According to r2SCAN, monoclinic CaAu11In [C2/m, No. 12] has a bare Drude plasma energy of 5.32 eV, a lowest principal unscreened plasma frequency of 4.57 eV, a plasmonic FOM (−Re ε/Im ε) at 633 nm of 1.3, a solar-weighted absorptance of an optically thick sample of 28 %, a daylight transmittance of a 10 nm film of 37 % and a width of the hyperbolic region of 0.00 eV.

At the r2SCAN level, orthorhombic SrAu5Ga2 [Immm, No. 71] shows a bare Drude plasma energy of 5.35 eV, a lowest principal unscreened plasma frequency of 4.74 eV, a lowest plasmon energy of 11.47 eV, a plasmonic FOM (−Re ε/Im ε) at 633 nm of 0.74, a solar-weighted absorptance of an optically thick sample of 29 % and a daylight transmittance of a 10 nm film of 27 %.